Simulation summary

[harmonic transition-state theory on RPBE//rev-vdW-DF2] surface reaction SiHCl3_ad → SiHCl2_ad + Cl_ad on Si-terminated MoSi2(112) (tetragonal phase) in the presence of 6.5 coadsorbed Br per nm², A = 1.24 nm² (remark: the surface itself rearranges; the layer rearranges into a lower form than its reference; the layer has a lower arrangement that the search missed; the barrier may be too high, as the path starts above the reactants' lowest state; counts from the reactant's rearranged layer; the top may be too high, as its layer is in a higher form than the reactant's; the reactant is unbound in this method, so this means little): base-10 logarithm of the forward reaction rate constant in s⁻¹ at 200 °C = -27.0, base-10 logarithm of the forward reaction rate constant in s⁻¹ at 300 °C = -20.3, base-10 logarithm of the forward reaction rate constant in s⁻¹ at 400 °C = -15.6
[harmonic transition-state theory on rev-vdW-DF2] reaction Al(CH3CH(CH2)CH3)(hfac)* → Al(CH3CH(CH2)CH3)* + hfac* on Al/Cu-terminated θ-CuAl2(101), hfac: hexafluoroacetylacetonate (remark: this method missed its lab check on barriers; the saddle has no imaginary mode on a rigid slab): base-10 logarithm of the forward reaction rate constant in s⁻¹ at 200 °C = -0.4, base-10 logarithm of the forward reaction rate constant in s⁻¹ at 300 °C = 2.0, base-10 logarithm of the forward reaction rate constant in s⁻¹ at 400 °C = 3.8
[harmonic transition-state theory on r2SCAN+rVV10//rev-vdW-DF2] decomposition of surface-bound SiICH3 to surface-bound CH3 and SiI on silicon-terminated Mo5Si3(110) (remark: the same calculation in rev-vdW-DF2 missed its lab check on barriers): base-10 logarithm of the forward reaction rate constant in s⁻¹ at 200 °C = -4.6, base-10 logarithm of the forward reaction rate constant in s⁻¹ at 300 °C = -1.7, base-10 logarithm of the forward reaction rate constant in s⁻¹ at 400 °C = 0.4, 300 °C reverse rate constant per site at unit coverages, log10(k/s⁻¹) = 0.9
[harmonic transition-state theory on RPBE//rev-vdW-DF2] the reaction Rh(C2H4)2(Cp)* → Rh(cyclo[CCHCHCHCH])(C2H4)2* + H* on Rh(100) (remark: an adsorbate's ring lies on the surface, and has nearly left its metal; the barrier may be far too high, as the path may not begin at the reactant's lowest pose): base-10 logarithm of the forward reaction rate constant in s⁻¹ at 200 °C = 7.3, base-10 logarithm of the forward reaction rate constant in s⁻¹ at 300 °C = 8.1, base-10 logarithm of the forward reaction rate constant in s⁻¹ at 400 °C = 8.8, 300 °C reverse rate constant per site at unit coverages, log10(k/s⁻¹) = 1.3
[harmonic transition-state theory on r2SCAN+rVV10//rev-vdW-DF2] the reaction WCl6* → WCl5* + Cl* on Si-terminated tetragonal WSi2(112) precovered with 4.8 CH3 per nm², 1.24 nm² cell (remark: the same calculation in rev-vdW-DF2 missed its lab check on clean surfaces' barriers; includes a transfer of charge that depends on the cell, and is probably overstated; the barrier may be too high, as the path starts above the reactants' lowest state; the layer rearranges into a higher form than its reference, and a lower one may exist): base-10 logarithm of the forward reaction rate constant in s⁻¹ at 200 °C = 5.9, base-10 logarithm of the forward reaction rate constant in s⁻¹ at 300 °C = 7.1, base-10 logarithm of the forward reaction rate constant in s⁻¹ at 400 °C = 7.9
[harmonic transition-state theory on optB88-vdW//rev-vdW-DF2] reaction tmeda* → CH3N(CH3)CH2CHN(CH3)CH3* + H* on Al-terminated NiAl(100), tmeda: tetramethylethylenediamine (remark: the same calculation in rev-vdW-DF2 missed its lab check on barriers): base-10 logarithm of the forward reaction rate constant in s⁻¹ at 200 °C = 0.7, base-10 logarithm of the forward reaction rate constant in s⁻¹ at 300 °C = 2.8, base-10 logarithm of the forward reaction rate constant in s⁻¹ at 400 °C = 4.4, 300 °C reverse rate constant per site at unit coverages, log10(k/s⁻¹) = -4.4, base-10 logarithm of the reactive sticking coefficient at 300 °C = -1.3
[harmonic transition-state theory on RPBE//rev-vdW-DF2] the reaction IrCl(CO)3* → IrCl(CO)2* + CO* on Ir(111) precovered with 7.8 O per nm², 1.03 nm² cell (remark: the layer rearranges into a higher form than its reference, and a lower one may exist; may be too fast, as any rise to the separated fragments isn't counted): base-10 logarithm of the forward reaction rate constant in s⁻¹ at 200 °C = 8.3, base-10 logarithm of the forward reaction rate constant in s⁻¹ at 300 °C = 9.1, base-10 logarithm of the forward reaction rate constant in s⁻¹ at 400 °C = 9.6, log10 of the reactive sticking probability at 300 °C, assuming no blocking by the layer = -9.3
[harmonic transition-state theory on RPBE//rev-vdW-DF2] reaction Ru(CH3)Cp(CO)2* + O* → Ru(cyclo[CCHCHCHCH])(CH3)(CO)2* + OH* on Ru(0001) precovered with 10.1 O per nm², A = 1.59 nm² (remark: may be too fast, as any rise to the separated fragments isn't counted): log₁₀(k_1/s⁻¹), forward step, per site with θ = 1 for each adsorbed reactant, T = 200 °C = 13.0, log₁₀(k_1/s⁻¹), forward step, per site with θ = 1 for each adsorbed reactant, T = 300 °C = 13.1, log₁₀(k_1/s⁻¹), forward step, per site with θ = 1 for each adsorbed reactant, T = 400 °C = 13.1
[harmonic transition-state theory on r2SCAN+rVV10//rev-vdW-DF2] Co(CH2CHCH2)(ads) → Co(ads) + CH2CHCH2(ads) on CoSi2(110) with mixed Co/Si termination (remark: the same calculation in rev-vdW-DF2 missed its lab check on barriers): base-10 logarithm of the forward reaction rate constant in s⁻¹ at 200 °C = 7.8, base-10 logarithm of the forward reaction rate constant in s⁻¹ at 300 °C = 8.7, base-10 logarithm of the forward reaction rate constant in s⁻¹ at 400 °C = 9.3, 300 °C reverse rate constant per site at unit coverages, log10(k/s⁻¹) = 4.1
[harmonic transition-state theory on rev-vdW-DF2] the reaction Al(CH3)F2* → AlF2* + CH3* on Al/Ru-terminated RuAl(110) (remark: this method missed its lab check on barriers): base-10 logarithm of the forward reaction rate constant in s⁻¹ at 200 °C = 12.5, base-10 logarithm of the forward reaction rate constant in s⁻¹ at 300 °C = 12.5, base-10 logarithm of the forward reaction rate constant in s⁻¹ at 400 °C = 12.5, 300 °C reverse rate constant per site at unit coverages, log10(k/s⁻¹) = 11.3, base-10 logarithm of the reactive sticking coefficient at 300 °C = 0.0
[harmonic transition-state theory on optB88-vdW//rev-vdW-DF2] reaction Ir(CH3C(O)CHC(CH2)O)(acac)* → Ir(acac)* + CH3C(O)CHC(CH2)O* on Al/Ir-terminated IrAl(110), acac: acetylacetonate (remark: the same calculation in rev-vdW-DF2 missed its lab check on barriers): base-10 logarithm of the forward reaction rate constant in s⁻¹ at 200 °C = 7.2, base-10 logarithm of the forward reaction rate constant in s⁻¹ at 300 °C = 8.4, base-10 logarithm of the forward reaction rate constant in s⁻¹ at 400 °C = 9.2, 300 °C reverse rate constant per site at unit coverages, log10(k/s⁻¹) = 7.2
[harmonic transition-state theory on optB88-vdW//rev-vdW-DF2] the reaction AlCl2F* → AlClF* + Cl* on Al-terminated Ni2Al3(10-11) (remark: the same calculation in rev-vdW-DF2 missed its lab check on barriers): base-10 logarithm of the forward reaction rate constant in s⁻¹ at 200 °C = 7.8, base-10 logarithm of the forward reaction rate constant in s⁻¹ at 300 °C = 8.7, base-10 logarithm of the forward reaction rate constant in s⁻¹ at 400 °C = 9.4, 300 °C reverse rate constant per site at unit coverages, log10(k/s⁻¹) = 9.7, base-10 logarithm of the reactive sticking coefficient at 300 °C = 0.0
[harmonic transition-state theory on optB88-vdW//rev-vdW-DF2] the reaction HfBr2* + H* → HfBr* + HBr* on Si-terminated HfSi(210) (axes b < c < a) (remark: the same calculation in rev-vdW-DF2 missed its lab check on barriers; the saddle is mainly another motion than the bond's breaking): log₁₀(k_1/s⁻¹), forward step, per site with θ = 1 for each adsorbed reactant, T = 200 °C = -14.7, log₁₀(k_1/s⁻¹), forward step, per site with θ = 1 for each adsorbed reactant, T = 300 °C = -9.6, log₁₀(k_1/s⁻¹), forward step, per site with θ = 1 for each adsorbed reactant, T = 400 °C = -6.1, 300 °C reverse rate constant per site at unit coverages, log10(k/s⁻¹) = 11.8
[harmonic transition-state theory on rev-vdW-DF2] the reaction NiCp(NO)* → Ni(NO)* + (Cp)* on Si-terminated NiSi2(111) precovered with 5.2 I per nm², 1.15 nm² cell (remark: this method missed its lab check on clean surfaces' barriers; an adsorbed state may be short-lived; may be too fast, as any rise to the separated fragments isn't counted): base-10 logarithm of the forward reaction rate constant in s⁻¹ at 200 °C = 4.9, base-10 logarithm of the forward reaction rate constant in s⁻¹ at 300 °C = 6.4, base-10 logarithm of the forward reaction rate constant in s⁻¹ at 400 °C = 7.4
[harmonic transition-state theory on rev-vdW-DF2] reaction Al(hfac)Cl* → Al(hfac)* + Cl* on Al/Cu-terminated η2-CuAl(001) (axes b < c < a), hfac: hexafluoroacetylacetonate (remark: this method missed its lab check on barriers): base-10 logarithm of the forward reaction rate constant in s⁻¹ at 200 °C = 6.0, base-10 logarithm of the forward reaction rate constant in s⁻¹ at 300 °C = 7.2, base-10 logarithm of the forward reaction rate constant in s⁻¹ at 400 °C = 8.0, 300 °C reverse rate constant per site at unit coverages, log10(k/s⁻¹) = 10.9
[harmonic transition-state theory on rev-vdW-DF2] reaction HfHCp(NH)* → HfCp(NH)* + H* on Hf/N-terminated HfN(100) (remark: this method missed its lab check on barriers): base-10 logarithm of the forward reaction rate constant in s⁻¹ at 200 °C = 1.1, base-10 logarithm of the forward reaction rate constant in s⁻¹ at 300 °C = 3.3, base-10 logarithm of the forward reaction rate constant in s⁻¹ at 400 °C = 4.8, 300 °C reverse rate constant per site at unit coverages, log10(k/s⁻¹) = 9.3
[harmonic transition-state theory on RPBE//rev-vdW-DF2] the reaction Ta((CH3)3CN)(N(CH3)2)N* → Ta((CH3)3CN)N* + N(CH3)2* on N-terminated ε-TaN(10-11): base-10 logarithm of the forward reaction rate constant in s⁻¹ at 200 °C = 3.2, base-10 logarithm of the forward reaction rate constant in s⁻¹ at 300 °C = 4.8, base-10 logarithm of the forward reaction rate constant in s⁻¹ at 400 °C = 6.0, 300 °C reverse rate constant per site at unit coverages, log10(k/s⁻¹) = 5.0
[harmonic transition-state theory on optB88-vdW//rev-vdW-DF2] the reaction Ni(iPr-dad)2* → Ni(CH3CH(CH3)NCHCHNC(CH3)CH3)(iPr-dad)* + H* on Ni/Si-terminated NiSi(111) precovered with 3.9 CH3 per nm², 1.54 nm² cell, iPr-dad: 1,4-diisopropyl-1,4-diazabutadiene (remark: the same calculation in rev-vdW-DF2 missed its lab check on clean surfaces' barriers; may be too fast, as any rise to the separated fragments isn't counted): base-10 logarithm of the forward reaction rate constant in s⁻¹ at 200 °C = 5.6, base-10 logarithm of the forward reaction rate constant in s⁻¹ at 300 °C = 6.6, base-10 logarithm of the forward reaction rate constant in s⁻¹ at 400 °C = 7.4
[harmonic transition-state theory on r2SCAN+rVV10//rev-vdW-DF2] reaction Ti(N(CH3)2)2(NH2)Cl* + H* → Ti(N(CH3)2)2(NH2)* + HCl* on N/Ti-terminated TiN(100) (remark: the same calculation in rev-vdW-DF2 missed its lab check on barriers; the saddle is only one stage's, and another may be higher; freeing the products takes more than this barrier; DFT didn't follow the whole path; a reactant or product has no intact minimum): log₁₀(k_1/s⁻¹), forward step, per site with θ = 1 for each adsorbed reactant, T = 200 °C = -13.2, log₁₀(k_1/s⁻¹), forward step, per site with θ = 1 for each adsorbed reactant, T = 300 °C = -8.4, log₁₀(k_1/s⁻¹), forward step, per site with θ = 1 for each adsorbed reactant, T = 400 °C = -5.0
[harmonic transition-state theory on RPBE//rev-vdW-DF2] Cl transfer to the surface (SiH2Cl2* → SiH2Cl* + Cl*) on the Si-terminated NbSi2(10-12) slab with a preadsorbed F layer of 16.3 atoms nm⁻², A = 1.53 nm² (remark: the surface itself rearranges; the layer rearranges into a lower form than its reference; it may split as it lands; the layer has a lower arrangement that the search missed; the barrier may be far too high, as the path may not begin at the reactant's lowest pose; counts from the reactant's rearranged layer; the top may be too high, as its layer is in a higher form than the reactant's; may include a further rebuilding of the surface; the reactant is unbound in this method, so this means little): base-10 logarithm of the forward reaction rate constant in s⁻¹ at 200 °C = -52.4, base-10 logarithm of the forward reaction rate constant in s⁻¹ at 300 °C = -41.1, base-10 logarithm of the forward reaction rate constant in s⁻¹ at 400 °C = -33.2
[harmonic transition-state theory on r2SCAN+rVV10//rev-vdW-DF2] reaction ScCp2Cl* → Sc(cyclo[CCHCHCHCH])CpCl* + H* on Al/Sc-terminated Al3Sc(111) precovered with 6.9 Cl per nm², A = 2.03 nm² (remark: the same calculation in rev-vdW-DF2 missed its lab check on clean surfaces' barriers; an adsorbed state may be short-lived; may be too fast, as any rise to the separated fragments isn't counted): base-10 logarithm of the forward reaction rate constant in s⁻¹ at 200 °C = 2.1, base-10 logarithm of the forward reaction rate constant in s⁻¹ at 300 °C = 3.8, base-10 logarithm of the forward reaction rate constant in s⁻¹ at 400 °C = 5.0
[harmonic transition-state theory on r2SCAN+rVV10//rev-vdW-DF2] decomposition of chemisorbed or physisorbed SiH2I to surface-bound SiH2 and I on Si/Ti-terminated Ti5Si3(0001) (remark: the same calculation in rev-vdW-DF2 missed its lab check on barriers; run without spin, with rev-vdW-DF2's change with spin added; the program warned about an electronic state; a lower path, on which other bonds change too, may exist; a much lower path may exist; no saddle was found on the path): base-10 logarithm of the forward reaction rate constant in s⁻¹ at 200 °C = 2.0, base-10 logarithm of the forward reaction rate constant in s⁻¹ at 300 °C = 4.1, base-10 logarithm of the forward reaction rate constant in s⁻¹ at 400 °C = 5.5, 300 °C reverse rate constant per site at unit coverages, log10(k/s⁻¹) = -5.2
[harmonic transition-state theory on RPBE//rev-vdW-DF2] HCOOH(ad) → COOH(ad) + H(ad) on Mo(110) with toluene precoverage 1.1 nm⁻², A = 1.75 nm² (remark: the barrier may be too high, as the path starts above the reactants' lowest state): base-10 logarithm of the forward reaction rate constant in s⁻¹ at 200 °C = 12.5, base-10 logarithm of the forward reaction rate constant in s⁻¹ at 300 °C = 12.7, base-10 logarithm of the forward reaction rate constant in s⁻¹ at 400 °C = 12.8, 300 °C reverse rate constant per site at unit coverages, log10(k/s⁻¹) = 6.3
[harmonic transition-state theory on optB88-vdW//rev-vdW-DF2] step Si3H8* → SiH3SiH2* + SiH3* on the (131) surface of C54-TiSi2 (a < b < c) with Si/Ti termination (remark: the same calculation in rev-vdW-DF2 missed its lab check on barriers; it probably has a faster way to split; only an estimate, as no saddle converged): base-10 logarithm of the forward reaction rate constant in s⁻¹ at 200 °C = 11.4, base-10 logarithm of the forward reaction rate constant in s⁻¹ at 300 °C = 11.7, base-10 logarithm of the forward reaction rate constant in s⁻¹ at 400 °C = 11.8, base-10 logarithm of the reactive sticking coefficient at 300 °C = 0.0
[harmonic transition-state theory on r2SCAN+rVV10//rev-vdW-DF2] reaction SiH3CH3* → CH3* + SiH3* on Si-terminated TaSi2(10-12) precovered with 7.9 CH3 per nm², A = 1.53 nm² (remark: the same calculation in rev-vdW-DF2 missed its lab check on clean surfaces' barriers; the surface itself rearranges; the layer rearranges into a lower form than its reference; an adsorbed state may be short-lived; the layer has a lower arrangement that the search missed; the barrier may be too high, as the path starts above the reactants' lowest state; counts from the reactant's rearranged layer; the top may be too high, as its layer is in a higher form than the reactant's; further bonds break past the saddle): base-10 logarithm of the forward reaction rate constant in s⁻¹ at 200 °C = -12.4, base-10 logarithm of the forward reaction rate constant in s⁻¹ at 300 °C = -8.1, base-10 logarithm of the forward reaction rate constant in s⁻¹ at 400 °C = -5.0
[harmonic transition-state theory on r2SCAN+rVV10//rev-vdW-DF2] the reaction Si2H6* → 2 SiH3* on Si-terminated IrSi(011) (axes b < a < c) precovered with 2.5 CH2CHCH2 per nm², 1.57 nm² cell (remark: the same calculation in rev-vdW-DF2 missed its lab check on clean surfaces' barriers; it may split as it lands; the path may rise further; only an estimate, as no saddle converged): base-10 logarithm of the forward reaction rate constant in s⁻¹ at 200 °C = 9.4, base-10 logarithm of the forward reaction rate constant in s⁻¹ at 300 °C = 9.6, base-10 logarithm of the forward reaction rate constant in s⁻¹ at 400 °C = 9.8
[harmonic transition-state theory on rev-vdW-DF2] decomposition of SiBr3Cl* to SiBr2Cl* and Br* on the Sc/Si-terminated (010) surface of ScSi indexed with c < a < b (remark: this method missed its lab check on barriers; it probably has a faster way to split; the saddle is mainly another motion than the bond's breaking): base-10 logarithm of the forward reaction rate constant in s⁻¹ at 200 °C = 12.2, base-10 logarithm of the forward reaction rate constant in s⁻¹ at 300 °C = 12.2, base-10 logarithm of the forward reaction rate constant in s⁻¹ at 400 °C = 12.2, 300 °C reverse rate constant per site at unit coverages, log10(k/s⁻¹) = 0.0, base-10 logarithm of the reactive sticking coefficient at 300 °C = 0.0
[harmonic transition-state theory on optB88-vdW//rev-vdW-DF2] CH3NCH2(ads) → CH3NCH(ads) + H(ads) on Al-terminated D023-ZrAl3(110) (remark: the same calculation in rev-vdW-DF2 missed its lab check on barriers): base-10 logarithm of the forward reaction rate constant in s⁻¹ at 200 °C = 6.7, base-10 logarithm of the forward reaction rate constant in s⁻¹ at 300 °C = 7.8, base-10 logarithm of the forward reaction rate constant in s⁻¹ at 400 °C = 8.7, 300 °C reverse rate constant per site at unit coverages, log10(k/s⁻¹) = 4.5, base-10 logarithm of the reactive sticking coefficient at 300 °C = 0.0
[harmonic transition-state theory on RPBE//rev-vdW-DF2] the reaction CoCp2* → Co(Cp)* + (Cp)* on Co/Si-terminated CoSi(100) precovered with 14.1 Si per nm², 1.56 nm² cell (remark: DFT didn't follow the whole path; may be too fast, as any rise to the separated fragments isn't counted): base-10 logarithm of the forward reaction rate constant in s⁻¹ at 200 °C = -5.8, base-10 logarithm of the forward reaction rate constant in s⁻¹ at 300 °C = -2.6, base-10 logarithm of the forward reaction rate constant in s⁻¹ at 400 °C = -0.2, base-10 logarithm of the reactive sticking coefficient at 300 °C = -18.6
[harmonic transition-state theory on r2SCAN+rVV10//rev-vdW-DF2] the reaction [CH3][N]1[Si]2[N]([CH3])[C]12[CH3]* → cyclo[C(CH3)N(CH3)SiN(CH3)]* on Ni(111) (remark: the same calculation in rev-vdW-DF2 missed its lab check on barriers; an earlier saddle may be higher; further bonds break past the saddle): base-10 logarithm of the forward reaction rate constant in s⁻¹ at 200 °C = 2.0, base-10 logarithm of the forward reaction rate constant in s⁻¹ at 300 °C = 3.3, base-10 logarithm of the forward reaction rate constant in s⁻¹ at 400 °C = 4.2, log10 of the reverse rate constant in s⁻¹ at 300 °C = 9.7